Simulation summary

## Bi2NiO6 in P4_2/mnm
r2SCAN+U results
calculated minimum direct energy gap: 0.15 eV
calculated electronic band gap Eg with SOC included: 0.12 eV

## Cs2SnSe3 in C2/m
HSE06 hybrid DFT results
calculated minimum direct energy gap: 2.80 eV
calculated electronic band gap Eg with SOC included: 2.75 eV

## Bi2Si3O9 in P6_3/m
r2SCAN meta-GGA results
calculated minimum direct energy gap: 4.30 eV

## K4UO5 in P-1
HSE06 hybrid DFT results
calculated minimum direct energy gap: 4.08 eV

## MgSnP2 in I-42d
HSE06 hybrid DFT results
calculated minimum direct energy gap: 2.13 eV
calculated electronic band gap Eg with SOC included: 2.11 eV
ρ_calc: 3.41 g/cm3
energy relative to the most stable decomposition products: -3 meV/atom

## Cs2Cu2ThS4 in C2/m
HSE06 hybrid DFT results
calculated minimum direct energy gap: 1.98 eV

## BaMnO4 in Pnma
r2SCANh results
calculated minimum direct energy gap: 1.29 eV
calculated electronic band gap Eg with SOC included: 1.23 eV
ρ_calc: 4.68 g/cm3
energy relative to the most stable decomposition products: 89 meV/atom
expt.: density = 4.85 g/cm³ (298 K)

## BaHo2O4 in Pnma
HSE06 hybrid DFT results
remark: 4f levels left out
calculated minimum direct energy gap: 4.78 eV
calculated electronic band gap Eg with SOC included: 4.76 eV

## LiErTe2 in P-42_1m
HSE06 hybrid DFT results
remark: 4f levels left out
calculated minimum direct energy gap: 1.60 eV

## Zn2SeS in P-4m2
HSE06 hybrid DFT results
calculated minimum direct energy gap: 2.82 eV
calculated electronic band gap Eg with SOC included: 2.71 eV

## NdSI in R-3m
HSE06 hybrid DFT results
remark: 4f levels left out
calculated minimum direct energy gap: 3.59 eV
calculated electronic band gap Eg with SOC included: 3.17 eV

## orthorhombic CaVO3
HSE06 hybrid DFT results
calculated minimum direct energy gap: 2.03 eV

## Y2(CN2)3 in C2/m
HSE06 hybrid DFT results
calculated minimum direct energy gap: 3.77 eV
calculated electronic band gap Eg with SOC included: 3.56 eV

## Ca5ZnO6 in C2/m
HSE06 hybrid DFT results
calculated minimum direct energy gap: 5.00 eV

## Ti3GeO8 in Cmmm
HSEsol results
calculated minimum direct energy gap: 3.16 eV
calculated electronic band gap Eg with SOC included: 3.16 eV
ρ_calc: 4.84 g/cm3
energy relative to the most stable decomposition products: 38 meV/atom

## Pb4SeCl6 in Cm
HSE06 hybrid DFT results
calculated minimum direct energy gap: 2.88 eV

## Cd3BeTe4 in I-42m
HSE06 hybrid DFT results
calculated minimum direct energy gap: 1.99 eV
calculated electronic band gap Eg with SOC included: 1.69 eV
ρ_calc: 5.64 g/cm3
energy relative to the most stable decomposition products: 23 meV/atom

## Cu2HgSnSe3S in Cm
HSE06 hybrid DFT results
calculated minimum direct energy gap: 0.47 eV
ρ_calc: 6.17 g/cm3
energy relative to the most stable decomposition products: 3 meV/atom

## Mn3Nb6O11 in P-3m1
HSE06 hybrid DFT results
calculated minimum direct energy gap: 1.67 eV

## GaOF in P41212
HSE06 hybrid DFT results
calculated minimum direct energy gap: 5.12 eV
ρ_calc: 5.07 g/cm3
energy relative to the most stable decomposition products: 9 meV/atom

## K2GeAs2 in Ibam
r2SCAN+rVV10 results
calculated minimum direct energy gap: 1.17 eV

## Ag2MgGeSe4 in I-4
HSE06 hybrid DFT results
calculated minimum direct energy gap: 1.58 eV
calculated electronic band gap Eg with SOC included: 1.52 eV

## Tl6PbI8 in Fm-3m
HSE06 hybrid DFT results
calculated minimum direct energy gap: 2.66 eV
calculated electronic band gap Eg with SOC included: 2.28 eV

## PbAl2O5 in Cmcm
HSE06 hybrid DFT results
calculated minimum direct energy gap: 3.28 eV